WC gives SC16 gallium(III) arsenide (110) in Pa-3 (slab thickness = 9.7 Å) (remark: doubtful: it includes the strain energy of another functional's geometry) a γ_surf of 0.7 J/m^2. Measurements on GaAs (zinc-blende, F-43m) find a surface energy of 0.86 J/m² ((110) face).
r²SCAN predicts that Fe3Ge (111) in Pm-3m (slab thickness = 8.4 Å) (remark: doubtful: it includes the strain energy of another functional's geometry) has a γ_surf of 1.7 J/m^2.
DFT-LDA predicts that w-aluminium nitride (10-10) (slab thickness = 13.5 Å) (remark: doubtful: it includes the strain energy of another functional's geometry) has a γ_surf of 2.6 J/m^2.
PET-OMAD-S (machine-learned potential) gives Mo2TaW (110) in Fm-3m (slab thickness = 9.0 Å) a γ_surf of 3.1 J/m^2.
Stillinger-Weber (force field) gives 4H-zinc(II) sulfide (10-10) in P63mc (slab thickness = 6.7 Å) a γ_surf of 1.0 J/m^2.
rigid-ion Morse (force field) predicts that a (001) slab of bridgmanite (magnesium metasilicate) in Pnma (slab thickness = 7.1 Å) has a γ_surf of 1.9 J/m^2.
DFT-LDA gives the (100) surface of MgPb in C2/m (11.0 Å film) (remark: doubtful: it includes the strain energy of another functional's geometry) a γ_surf of 0.5 J/m^2.
WC predicts that L12 FeNi3 (111) in Pm-3m (slab thickness = 4.1 Å) (remark: doubtful: it includes the strain energy of another functional's geometry) has a γ_surf of 2.3 J/m^2.
GGA-PBE gives the (11-20) surface of InScNBi in P3m1 (3.6 Å film) (remark: doubtful: the cells may differ in a second way, such as a distortion that only some of them made, so their differences needn't come from the stated change) a γ_surf of 0.1 J/m^2.
GGA-PBE predicts that tungsten mononitride (10-10) in P63mc (slab thickness = 7.5 Å) has a γ_surf of 1.4 J/m^2.
GGA-PBEsol predicts that the (100) surface of NaAlGe in P4/nmm (4.2 Å film) has a γ_surf of 0.6 J/m^2.
GGA-PBE predicts that AlSiY (110) in Cmcm (slab thickness = 14.8 Å) (remark: doubtful: it includes the strain energy of another functional's geometry) has a γ_surf of 1.4 J/m^2.
MACE-MPA-0 (machine-learned potential) gives the (111) surface of Ni in Fm-3m (16.3 Å film) a γ_surf of 2.6 J/m^2. As measured, Ni (Fm-3m) has a mean surface energy of 2.385 J/m² (high temperature, printed temperature unit doubtful).
PBE+D4 gives L12 Ag3Au (111) in Pm-3m (slab thickness = 9.6 Å) (remark: doubtful: it includes the strain energy of another functional's geometry) a γ_surf of 1.3 J/m^2.
r²SCAN gives AsIn3PSb (010) in Imm2 (slab thickness = 8.7 Å) (remark: doubtful: it includes the strain energy of another functional's geometry) a γ_surf of 0.5 J/m^2.
SevenNet-0 (machine-learned potential) gives CoGeNiSi (010) in Pmc21 (slab thickness = 11.6 Å) a γ_surf of 1.7 J/m^2.